First-principles data

Formula, Symmetry, Case, Method, Result, expt.
GaHf₃C₂, No. 194, -, r2SCAN meta-GGA, rigidity modulus 130 GPa; Young's modulus 311 GPa, -
PtY₂Si₆, No. 64, (110) face, r2SCAN meta-GGA, work function 3.91 eV, -
ScAg₃Sb₂S₆, No. 146, (101̄1) face, r2SCAN+rVV10, specific surface energy 0.44 J/m^2, -
FeKAs₂O₇, No. 14, -, r2SCAN+U, density ρ 3.69 g cm⁻³; formation energy with respect to competing phases -33 meV atom⁻¹, "FeKAs2O7 (P-1): density = 3.799 g/cm³ (single crystal, calculated from X-ray cell, X-ray diffraction)"